Simulation summary

[transition-state theory on rev-vdW-DF2//r²SCAN+rVV10] a-Si3N4 with 4.3 NH2/nm² and 4.3 NH/nm², reaction N-H* + Si2H6 → N-SiH2(SiH3)* + H2, cell footprint 1.16 nm², gas pressure set to 10 Pa (remark: this method missed its lab check on sticking probabilities; a lower path may exist; its edge-sharing tetrahedra may be unusually reactive; one patch of a glass that a learned potential made; the slab has a lower form): Arrhenius activation energy of the reaction from the adsorbed state (250 °C) = 1.21 eV, log10 of the rate constant of the reaction from the adsorbed state in s⁻¹ (250 °C) = -0.2, log10 of the reverse rate constant in s⁻¹ (250 °C) = -5.3, log10 of the reaction probability per collision (250 °C) = -12.8
[transition-state theory on rev-vdW-DF2//r²SCAN+rVV10] OH-terminated wz-CoO(0001), 5.7 bridge-bonded OH per nm², a model for cobalt's native oxide, reaction [C4H9S]* + HfCl4 → Cl* + [C4H9S]HfCl3 at a full inhibitor layer of butanethiol (bound by BuSH + OH* → C4H9S* + H2O; 5.7 per nm²), cell footprint 1.40 nm², gas pressure set to 10 Pa (remark: not checked against measurements; from a constrained structure, not a true saddle; this method nearly closes the oxide's gap; with estimated vibrations): Arrhenius activation energy of the reaction from the adsorbed state (250 °C) = 3.38 eV, log10 of the rate constant of the reaction from the adsorbed state in s⁻¹ (250 °C) = -20.9, log10 of the reaction probability per collision (250 °C) = -35.8
[transition-state theory on ωB97M-V//r²SCAN+rVV10] a-SiO2 with 4.1 F/nm², reaction F* + BuSH → SBu* + HF (BuSH = butanethiol), cell footprint 1.45 nm², gas pressure set to 10 Pa (remark: r2SCAN+rVV10 missed its lab check on sticking probabilities; one patch of a glass that a learned potential made; the slab has a lower form; with estimated vibrations): Arrhenius activation energy of the reaction from the adsorbed state (250 °C) = 1.96 eV, log10 of the rate constant of the reaction from the adsorbed state in s⁻¹ (250 °C) = -6.5, log10 of the reverse rate constant in s⁻¹ (250 °C) = 3.1, log10 of the reaction probability per collision (250 °C) = -17.7
[transition-state theory on optB88-vdW//r²SCAN+rVV10] bare tungsten(110), reaction HfCp(NMe2)3 → C11H22HfN3* + H* (by C-H scission; HfCp(NMe2)3 = (cyclopentadienyl)tris(dimethylamido)hafnium) at a full inhibitor layer of thiophene (bound by thiophene → C4H4S*; 2.7 per nm²), cell footprint 1.48 nm², gas pressure set to 10 Pa (remark: not checked against measurements; with estimated vibrations): Arrhenius activation energy of the reaction from the adsorbed state (250 °C) = 0.99 eV, log10 of the rate constant of the reaction from the adsorbed state in s⁻¹ (250 °C) = -1.3, log10 of the reaction probability per collision (250 °C) = -10.6
[transition-state theory on r²SCAN+rVV10] amorphous HfO2 with 6.7×10¹⁴ OH/cm², reaction OH* + Hacac → acac* + H2O (Hacac = acetylacetone (enol)), cell footprint 1.19 nm², gas pressure set to 10 Pa (remark: this method missed its lab check on sticking probabilities; one patch of a glass that a learned potential made): Arrhenius activation energy of the reaction from the adsorbed state (250 °C) = 0.34 eV, log10 of the prefactor of the reaction from the adsorbed state in s⁻¹ (250 °C) = 12.8, log10 of the rate constant of the reaction from the adsorbed state in s⁻¹ (250 °C) = 9.5, log10 of the reverse rate constant in s⁻¹ (250 °C) = 10.5, log10 of the reaction probability per collision (250 °C) = 0.0
[transition-state theory on optB88-vdW//r²SCAN+rVV10] bare Ru(0001), reaction PhPO3H2 → C6H6O3P* + H* (by O-H scission; PhPO3H2 = phenylphosphonic acid), 1.01 nm² cell, gas at 10 Pa (remark: r2SCAN+rVV10 missed its lab check on sticking probabilities): Arrhenius activation energy of the reaction from the adsorbed state (250 °C) = 0.15 eV, log10 of the rate constant of the reaction from the adsorbed state in s⁻¹ (250 °C) = 11.2, log10 of the reverse rate constant in s⁻¹ (250 °C) = 0.6, log10 of the reaction probability per collision (250 °C) = 0.0
[transition-state theory on r²SCAN+rVV10] bare Cu(111), reaction Ru(tmm)(CO)3 → Ru(tmm)(CO)2* + CO* (Ru(tmm)(CO)3 = tricarbonyl(trimethylenemethane)ruthenium) at a full inhibitor layer of trichloro(propyl)silane (bound by Si(nPr)Cl3 → SiC3H7Cl2* + Cl*; 2.0 per nm²), 1.48 nm² cell, gas at 10 Pa (remark: not checked against measurements; a spectator ligand has slipped on or left its metal; the inhibitors move aside, over an unknown barrier; with estimated vibrations): Arrhenius activation energy of the reaction from the adsorbed state (250 °C) = 1.87 eV, log10 of the prefactor of the reaction from the adsorbed state in s⁻¹ (250 °C) = 13.0, log10 of the rate constant of the reaction from the adsorbed state in s⁻¹ (250 °C) = -5.0, log10 of the reverse rate constant in s⁻¹ (250 °C) = 12.7, log10 of the forward rate per site in s⁻¹, ignoring the reverse reaction (250 °C) = -14.1
[transition-state theory on rev-vdW-DF2//r²SCAN+rVV10] Cu2O(100) with 5.6 bridging OH/nm² (model of native copper oxide), reaction C4H12NOSi* + H2 → C4H13NOSi + H* at a full inhibitor layer of bis(dimethylamino)dimethylsilane (bound by SiMe2(NMe2)2 + H* → SiC4H12N* + C2H7N; 1.4 per nm²), cell footprint 1.43 nm², gas pressure set to 10 Pa (remark: r2SCAN+rVV10 missed its lab check on layers' densities and losses): Arrhenius activation energy of the reaction from the adsorbed state (250 °C) = 0.88 eV, log10 of the rate constant of the reaction from the adsorbed state in s⁻¹ (250 °C) = 2.3, log10 of the reverse rate constant in s⁻¹ (250 °C) = 12.4, log10 of the reaction probability per collision (250 °C) = -11.6
[transition-state theory on optB88-vdW//r²SCAN+rVV10] bare molybdenum(110), reaction [C6H5N]H* + GaMe3 → [C6H5N]GaMe2* + CH4 (GaMe3 = trimethylgallium) at a full inhibitor layer of aniline (bound by aniline → C6H6N* + ½ H2; 2.6 per nm²), cell footprint 1.54 nm², gas pressure set to 10 Pa (remark: not checked against measurements; with estimated vibrations): Arrhenius activation energy of the reaction from the adsorbed state (250 °C) = 1.48 eV, log10 of the rate constant of the reaction from the adsorbed state in s⁻¹ (250 °C) = -3.4, log10 of the reverse rate constant in s⁻¹ (250 °C) = -3.3, log10 of the reaction probability per collision (250 °C) = -13.3
[transition-state theory on rev-vdW-DF2//r²SCAN+rVV10] amorphous Al2O3 with 7.2×10¹⁴ OH/cm², reaction [C6H5O]* + MoO2Cl2 → Cl* + [C6H5O]MoO2Cl at a full inhibitor layer of phenol (bound by phenol + OH* → C6H5O* + H2O; 3.6 per nm²), cell footprint 1.11 nm², gas pressure set to 10 Pa (remark: not checked against measurements; from a constrained structure, not a true saddle; one patch of a glass that a learned potential made; the products lie above the transition state; the slab has a lower form; with estimated vibrations): Arrhenius activation energy of the reaction from the adsorbed state (400 °C) = 0.64 eV, log10 of the rate constant of the reaction from the adsorbed state in s⁻¹ (400 °C) = 6.6, log10 of the reaction probability per collision (400 °C) = -7.6
[transition-state theory on r²SCAN+rVV10] amorphous Ta2O5 with 4.7×10¹⁴ OH/cm², reaction O-H* + HfCl4 → O-HfCl3* + HCl at a full inhibitor layer of trimethoxy(propyl)silane (bound by Si(nPr)(OMe)3 + H* → SiC5H13O2* + CH4O; 1.6 per nm²), less one molecule per cell,, cell footprint 1.27 nm², gas pressure set to 10 Pa (remark: not checked against measurements; one patch of a glass that a learned potential made; the slab has a lower form; with estimated vibrations): Arrhenius activation energy of the reaction from the adsorbed state (250 °C) = 0.61 eV, log10 of the prefactor of the reaction from the adsorbed state in s⁻¹ (250 °C) = 13.1, log10 of the rate constant of the reaction from the adsorbed state in s⁻¹ (250 °C) = 7.2, log10 of the reaction probability per collision (250 °C) = 0.0
[transition-state theory on r²SCAN+rVV10] bare TiN(100), reaction [C2H3O2]* + MoOCl4 → Cl* + [C2H3O2]MoOCl3* at a full inhibitor layer of acetic acid (bound by AcOH → C2H3O2* + ½ H2; 5.6 per nm²), 1.78 nm² cell, gas at 10 Pa (remark: not checked against measurements; an unconfirmed saddle; each molecule is taken to wait as the bound ion; the adsorbed precursor is ionized, so this holds only at about one per cell; with estimated vibrations): Arrhenius activation energy of the reaction from the adsorbed state (400 °C) = 2.19 eV, log10 of the prefactor of the reaction from the adsorbed state in s⁻¹ (400 °C) = 10.9, log10 of the rate constant of the reaction from the adsorbed state in s⁻¹ (400 °C) = -5.5, log10 of the forward rate per site in s⁻¹, ignoring the reverse reaction (400 °C) = -5.5
[transition-state theory on optB88-vdW//r²SCAN+rVV10] amorphous TiO2 with 4.1 OH per nm², reaction O-H* + Ru(dmbd)(CO)3 → O-Ru(CO)3(dmbd·H)* (Ru(dmbd)(CO)3 = tricarbonyl(2,3-dimethylbutadiene)ruthenium), 1.46 nm² cell, gas at 10 Pa (remark: r2SCAN+rVV10 missed its lab check on sticking probabilities; a lower path may exist; one patch of a glass that a learned potential made): Arrhenius activation energy of the reaction from the adsorbed state (250 °C) = 0.71 eV, log10 of the rate constant of the reaction from the adsorbed state in s⁻¹ (250 °C) = 5.7, log10 of the reverse rate constant in s⁻¹ (250 °C) = 9.5, log10 of the forward rate per site in s⁻¹, ignoring the reverse reaction (250 °C) = 1.8
[transition-state theory on r²SCAN+rVV10] a-WO3 with 4.1 OH/nm² (W native oxide model), reaction O-H* + HfI4 → O-HfI3* + HI, cell footprint 1.46 nm², gas pressure set to 10 Pa (remark: this method missed its lab check on sticking probabilities; one patch of a glass that a learned potential made): Arrhenius activation energy of the reaction from the adsorbed state (250 °C) = 0.52 eV, log10 of the prefactor of the reaction from the adsorbed state in s⁻¹ (250 °C) = 12.3, log10 of the rate constant of the reaction from the adsorbed state in s⁻¹ (250 °C) = 7.4, log10 of the reverse rate constant in s⁻¹ (250 °C) = 5.9, log10 of the reaction probability per collision (250 °C) = -0.1